Computed values

mBEEF gives half-Heusler TiIrAs (space group F4̄3m) an electron effective mass of 0.21 mₑ.
LDA predicts that Ca₂Na₂SeTeF₂ (space group P4mm) has an electron effective mass of 0.31 mₑ.
r2SCAN gives Li₂PbSSe₂ (space group Cmc2₁) an electron effective mass of 0.75 mₑ.
TASK gives In2Ga2BN5 (space group I-4m2) an electron effective mass of 0.17 mₑ.
r2SCAN+rVV10 gives Bi₂Cl₂I₃Br (space group P1) an electron effective mass of 0.63 mₑ.
LDA predicts that ScInN2 (space group P2/m) has an electron effective mass of 0.52 mₑ.
AM05 gives Ca₆SeTe₂S₃ (space group C2) (remark: doubtful) an electron effective mass of 0.40 mₑ.
r2SCAN gives AlGaSi₂O₆ (space group P31m) an electron effective mass of 1.10 mₑ.